At the vdW-DF3-opt1 level, Co-site Ir (Ir_{Co}) in rhombohedral CoMoRu10 (space group R-3, No. 148) (1 out of 4) shows a density of states within about 0.4 eV of the Fermi level of 1.102 states/eV per atom.

At the DFT (r2SCAN) level, Si-site Sn (Sn_{Si}) (5-fold site) in orthorhombic Au4Si3Sr2Zn (space group C222, No. 21) (1 out of 9) shows a density of states within about 0.4 eV of the Fermi level of 0.364 states/eV per atom.

At the DFT (PBEsol) level, Ti3NbAl12 (space group Im-3m) shows a density of states within about 0.4 eV of the Fermi level of 0.586 states/eV per atom and an energy of mixing from TiAl3 and NbAl3 in the Pm-3m structure of -0.178 meV/atom.

According to hybrid DFT (HSE06), tetragonal AlGa6Y (space group P4/mmm, No. 123) has a density of states within about 0.4 eV of the Fermi level of 0.334 states/eV per atom.